{"compound": "ZnSe", "system": "substitutional As impurity at the Zn site, q = +1, defect density 1×10²⁰ cm⁻³, without phonon-carrier scattering", "method": "r2SCAN + T-matrix and Boltzmann transport", "remark": "this method missed its lab check on dopants that give free carriers", "lattice thermal conductivity at 300 K (with only the defect's mass change) [W/(m K)]": 18.1}
{"compound": "cubic In2O3", "system": "substitutional Li impurity at the In site, In site of C2 symmetry, charge state +1, 1 unpaired electrons, carrier scattering excluded, 1×10^20 cm^-3 defects", "method": "r2SCAN + T-matrix and Boltzmann transport", "remark": "this method missed its lab check on dopants that give free carriers; leaves out scattering by the defect's spin or reorientation; rough, as an atom is too loosely held to be harmonic", "lattice thermal conductivity at 300 K (with only the defect's mass change) [W/(m K)]": 12.8}
{"compound": "rhombohedral ZnInGaO4", "space_group": "R3m", "system": "substitutional Mn impurity at the In site, ordered structure, charge state +1, 3 unpaired electrons, phonon-carrier scattering neglected, directionally averaged", "method": "PBEsol (partly with r2SCAN force constants) + T-matrix and Boltzmann transport", "remark": "the same calculation in r2SCAN missed its lab check on dopants that give free carriers; the defect's scattering is probably a little low; leaves out scattering by the defect's spin or reorientation; the change in the bonds probably reaches beyond the atoms calculated; the real, disordered material conducts heat much less well", "lattice thermal conductivity at 300 K (1e17 defects/cm³) [W/(m K)]": 22.7, "lattice thermal conductivity at 300 K (1e18 defects/cm³) [W/(m K)]": 22.7, "lattice thermal conductivity at 300 K (1e19 defects/cm³) [W/(m K)]": 22.4, "lattice thermal conductivity at 300 K (1e20 defects/cm³) [W/(m K)]": 20.3, "lattice thermal conductivity at 300 K (1e21 defects/cm³) [W/(m K)]": 13.7}
{"compound": "corundum (Al2O3)", "system": "substitutional Bi impurity at the Al site, direction-averaged, q = +2, n_def = 1e20 cm⁻³, carrier-phonon scattering not included", "method": "r2SCAN + T-matrix and Boltzmann transport", "remark": "this method missed its lab check on dopants that give free carriers; may not be converged in the phonon mesh", "lattice thermal conductivity at 300 K (with only the defect's mass change) [W/(m K)]": 27.4}